Calculated properties

When tetragonal Pb10Mg2Te5Se6S (I4mm, no. 107) is calculated with PET-OMat-S (machine-learned potential) (remark: doubtful: the cell and its end members may not have kept one structure), the energy of mixing from Pb5MgSe3S3 and Pb5MgTe3Se3 in the P4/mmm structure is 3.424 meV/atom.